formula	symmetry	system	method	result
MoPt	Pmma	-	PBEsol	density of states within about 0.4 eV of the Fermi level 0.684 states/eV per atom
monoclinic NaLiLaBiSe4	Pm, #6	(2,2) superlattice	PBEsol	theoretical band gap 1.41 eV